Simulation summary

Crystal & Space group & Functional & Result \\
\hline
ordered AlAs0.2Sb0.8 & R3m, No. 160 & mBEEF & calculated smallest direct gap 0.927 eV \\
intermetallic RuPtAl2 & P4/mmm, No. 123 & AM05+SOC & formation energy -0.91 eV/atom \\